| compound | symmetry | system | experiment | method | result |
|---|---|---|---|---|---|
| ordered Cd0.5Zn0.5Te | P-4m2, No. 115 | - | - | LDA (VWN) | calculated band gap 0.48 eV |
| ilmenite-type AgBiO3 | - | (0001) biaxial strain, ε = -1.6% | unstrained AgBiO3 (R-3): optical gap = 0.87 eV (diffuse reflectance) | DFT-PBEsol | calculated band gap 0.00 eV |
| ordered Ta0.5Nb0.5C | P-6m2, No. 187 | - | - | SevenNet-0 (machine-learned potential) | compression modulus 239 GPa |
| In2Ga3AlAs6 | P1, No. 1 | (001) biaxial strain, ε = +2.4% | - | PBE0@PBE | calculated minimum direct energy gap 1.288 eV |